crystal & case & theory & remark & algebraically smallest eigenvalue of P$_{ij}$, the elastic dipole tensor, in the -1 charge state with E$_F$ at the valence-band edge (positive if the crystal expands) [eV] & second-largest principal value of the elastic dipole tensor P$_{ij}$ at q = -1 with the Fermi level at the valence band edge (positive sign for expansion) [eV] & largest eigenvalue of the defect force-dipole tensor at charge -1, with the Fermi level at the valence band edge (positive when the defect expands the lattice) [eV] \\
\hline
monoclinic hafnium oxide & Si$_{Hf}$–N$_{i}$ complex, ground-state configuration in each charge state & DFT (r2SCAN) & not checked against measurements & 1.8 & 12.2 & 22.4 \\